Formula & Functional & Remark & Allen-Feldman thermal conductivity at 300 K [W/(m K)] & Thermal diffusivity at 300 K [mm²/s] \\
\hline
a-Hf$_{0.7}$La$_{0.23}$Al$_{0.07}$O$_{x}$N$_{y}$ (N/(N+O) = 0.43) & r2SCAN+rVV10 & a learned potential made the glass; this method failed its lab check; its conductivities tend to be low & 0.733 & 0.321 \\
amorphous Ta78Ti17Si5 oxide & r2SCAN+rVV10 & a learned potential made the glass; this method failed its lab check; its conductivities tend to be low & 0.698 & 0.316 \\
a-Hf$_{0.51}$Al$_{0.49}$O$_{x}$N$_{y}$ (N/(N+O) = 0.14) & r2SCAN+rVV10 & a learned potential made the glass; this method failed its lab check; its conductivities tend to be low & 0.890 & 0.352 \\
a-Ag$_{20}$Ga$_{19}$Ge$_{27}$Se$_{34}$ & r2SCAN+rVV10 & a learned potential made the glass; this method failed its lab check; its conductivities tend to be low & 0.253 & 0.146 \\